First-principles data

Formula; Space group; Case; Functional; Result
Cd3In2O6; R3m, rhombohedral; substitutional P impurity at the O site (PO) (site 3 of 6), 5.56% P substitution; r²SCAN; "lattice parameter along the a axis 3.645 Å; c-axis lattice parameter 44.60 Å; average distance from the dopant site to its 3 nearest neighbors 2.355 Å; change in average atomic volume 3.907 %"
barium cadmium pyrophosphate (BaCdP2O7); P-1, triclinic; substitutional N impurity at the O site (NO) (site 2 of 7), site fraction 1/28; BEEF-vdW; "total magnetic moment per cell 0.999 μ_B; maximum atom-resolved spin moment 0.521 μ_B"